DFT results

HSE06 hybrid DFT gives the hydrogen-indium pair (H<sub>i</sub>–In<sub>Hf</sub>) in monoclinic hafnium oxide (charge -1, spin 1/2, about C1 symmetry, nucleus: In with 7 O at 2.09 to 2.37 Å, part of the defect, 4.22 Å from the atom with the most spin) (remark: this charge is never the stable one; the isotropic part lacks core polarization) a principal ¹¹⁵In hyperfine value (smallest in size) of 5.20 MHz, a principal ¹¹⁵In hyperfine value (middle in size) of 5.31 MHz and a principal ¹¹⁵In hyperfine value (largest in size) of 5.80 MHz.

HSE06 hybrid DFT predicts that the phosphorus-phosphorus pair (P<sub>In</sub>–P<sub>In</sub>) in indium phosphide (charge +1, spin 1/2, about C1 symmetry, nucleus: In with 4 P at 2.54 to 2.61 Å, 6.35 Å from the atom with the most spin) (remark: this charge is never the stable one; the isotropic part lacks core polarization) has a principal ¹¹⁵In hyperfine value (smallest in size) of 101 MHz, a principal ¹¹⁵In hyperfine value (middle in size) of 102 MHz and a principal ¹¹⁵In hyperfine value (largest in size) of 118 MHz.

HSE06 hybrid DFT gives the vacancy-zirconium pair (V<sub>In</sub>–Zr<sub>In</sub>) in cubic indium oxide (charge -1, spin 1/2, on the In site with 6 O at a mean 2.18 Å and the In site with 6 O at a mean 2.19 Å, about C1 symmetry, nucleus: In with 6 O at 2.10 to 2.27 Å, 2.22 Å from the atom with the most spin) (remark: this charge is never the stable one; the isotropic part lacks core polarization) a principal ¹¹⁵In hyperfine value (smallest in size) of -68.8 MHz, a principal ¹¹⁵In hyperfine value (middle in size) of -70.5 MHz and a principal ¹¹⁵In hyperfine value (largest in size) of -77.4 MHz.